Computed values

Crystal & Symmetry & Theory & Remark & Result \\
\hline
GaMn & P2$_{1}$3, no. 198 & DFT (PBE) & doubtful: it includes the strain energy of another functional's geometry & E$_{form}$ 0.00 eV per atom \\
VTaN$_{2}$ & P$\bar{6}$m2, no. 187 & PET-OMat-S (machine-learned potential) & - & Voigt–Reuss–Hill shear modulus 224.0 GPa; Hill-averaged Young's modulus 545.3 GPa; elastic tensor component C$_{11}$ 617.7 GPa; elastic tensor component C$_{12}$ 161.3 GPa; elastic tensor component C$_{13}$ 139.6 GPa; elastic tensor component C$_{33}$ 788.0 GPa \\